Computed values

r2SCAN with hybrid band edges run on a-Hf0.7Al0.3O1.59N0.18/SiGe (remark: a learned potential made the glass; this method failed its lab check) finished: conduction band offset (Hf0.7Al0.3O1.59N0.18 relative to SiGe) = 1.934 eV, valence band offset (SiGe relative to Hf0.7Al0.3O1.59N0.18) = 2.651 eV
r2SCAN with HSE06 band edges run on Ca on SiGe(001) finished: electron barrier height = 0.24 eV, hole barrier height = 0.80 eV
r2SCAN+rVV10 run on Ca3Ti2O7(100) (Cmc21) covered by Mn2Au(001) (I4/mmm) (remark: this method failed a lab check: work of separation) finished: work of interfacial separation = 1.20 J/m²
r2SCAN+rVV10 with HSE06 band edges run on MoSSe monolayer (S side down) contacted by titanium nitride (100) (remark: this method failed a lab check: a barrier's change between two contacts, against spectra) finished: electron barrier height = 0.135 eV, hole barrier height = 1.812 eV
r2SCAN+rVV10 run on lanthanum aluminate (110) (Pm-3m) covered by tantalum carbide (100) (Fm-3m) finished: minimum interfacial distance = 2.08 Å, interface dipole Δ = 0.38 eV
r2SCAN with HSE06 band edges run on rhodium/6H-SiC(0001) metal-semiconductor junction (remark: this method failed its lab check) finished: electron barrier height = 1.63 eV, hole barrier height = 1.28 eV
r2SCAN+rVV10 with HSE06 band edges run on Pm-3m RuAl(100) on Pn-3m SiC2N4(100) (remark: this method failed a lab check: a barrier's change between two metals on one substrate) finished: electron barrier height = 3.01 eV, hole barrier height = 2.56 eV
a dielectric-dependent hybrid + spin-orbit coupling run on potassium metaantimonate/potassium niobate (substrate: SrTiO3(001)) finished: valence band offset (KSbO3 relative to KNbO3) = -0.371 eV, calculated energy gap of KSbO3 = 1.436 eV, calculated energy gap of KNbO3 = 2.983 eV
r2SCAN+rVV10 with HSE06 band edges run on silicon carbide (110) (F-43m) on BaAgSb(11-20) (P63/mmc) finished: valence band offset (SiC relative to BaAgSb) = -1.28 eV, conduction band offset (SiC relative to BaAgSb) = 0.59 eV
r2SCAN with HSE06 band edges run on Nb4N5/zinc oxide (000-1) metal-semiconductor junction (remark: this method failed its lab check) finished: electron barrier height = 0.23 eV, hole barrier height = 2.27 eV
a dielectric-dependent hybrid + spin-orbit coupling run on KNbO3/KTa0.5Nb0.5O3 on SrTiO3(001) finished: valence band offset (KNbO3 relative to KTa0.5Nb0.5O3) = 0.091 eV, calculated energy gap of KNbO3 = 2.983 eV, calculated energy gap of KTa0.5Nb0.5O3 = 3.378 eV
r2SCAN+rVV10 with HSE06 band edges run on 1L-tin monosulfide/1L-molybdenum diselenide finished: conduction band offset (SnS relative to MoSe2) = 0.775 eV
r2SCAN+rVV10 run on copper(I) bromide (110) (F-43m) on Ga2AsP(100) (P-4m2) [zincblende (110)] (remark: not checked against measurements) finished: valence band offset (CuBr relative to Ga2AsP) = 0.29 eV, conduction band offset (CuBr relative to Ga2AsP) = -0.24 eV
DFT (r2SCAN) run on palladium monotelluride/4H-SiC(000-1) metal-semiconductor junction finished: interfacial energy = 1.20 J/m²
DFT (r2SCAN) run on interstitial Cl at the Si0.5Ge0.5/Ge(001) interface, 0.78×10¹⁴ per cm² (remark: the alloy is an ordered stand-in) finished: segregation energy relative to bulk germanium = -0.22 eV, ΔE_seg (Si0.5Ge0.5 bulk → interface) = 0.14 eV
r2SCAN+rVV10 run on CaCd2Sb2(0001) (P-3m1) covered by Cu3Sn(100) (Pmmn) (remark: this method failed a lab check: work of separation) finished: work of interfacial separation = 0.97 J/m²